## RbNaMgZnAs2 (Pmm2, no. 25)
DFT (r2SCAN) results
calculated bandgap: 0.73 eV

## iron cobalt nickel silicide (Fe6Co2NiSi3) (Imm2, no. 44)
hybrid DFT (HSE06) results
calculated bandgap: 0.00 eV